{"compound": "a free-standing (001) film of 6 cation layers cut from polar orthorhombic (Pca21) ZrO2", "system": "polar axis c, with 4 H2O taken up on each face per 27 Å² cell, faces named by its polarization as cut", "method": "r2SCAN+rVV10", "remark": "not checked against measurements; the film left that phase as it relaxed, and what it became depends on the search", "layer-resolved ECoN, cation layer 1 from the positive (P+) polar surface": 6.7, "layer-resolved ECoN, cation layer 2 from the positive (P+) polar surface": 6.7, "layer-resolved ECoN, cation layer 3 from the positive (P+) polar surface": 6.7, "layer-resolved ECoN, cation layer 4 from the positive (P+) polar surface": 6.7, "layer-resolved ECoN, cation layer 5 from the positive (P+) polar surface": 6.7, "layer-resolved ECoN, cation layer 6 from the positive (P+) polar surface": 6.8}
{"compound": "a free-standing (100) film of 4 cation layers cut from polar orthorhombic (Pca21) HfO2", "system": "polar axis c, with 2 × (O replaced by 2 F) on each face per 25 Å² cell", "method": "r2SCAN+rVV10", "remark": "not checked against measurements", "effective coordination number (ECN) in cation layer 1 from the surface, top and bottom averaged": 6.6, "effective coordination number (ECN) in cation layer 2 from the surface, top and bottom averaged": 6.9}
{"compound": "Pca2_1 Hf0.5Zr0.5O2 (001) slab in vacuum (4 cation layers)", "system": "[001] polar axis, layer-by-layer Hf/Zr ordering, in-plane lattice vectors relaxed, as-cut reference areas, adsorbate-free, faces assigned by as-cut polarity", "method": "r2SCAN+rVV10", "remark": "not checked against measurements; the film left that phase as it relaxed, and what it became depends on the search", "layer-resolved ECoN, cation layer 1 from the positive (P+) polar surface": 5.1, "layer-resolved ECoN, cation layer 2 from the positive (P+) polar surface": 6.2, "layer-resolved ECoN, cation layer 3 from the positive (P+) polar surface": 6.2, "layer-resolved ECoN, cation layer 4 from the positive (P+) polar surface": 5.1}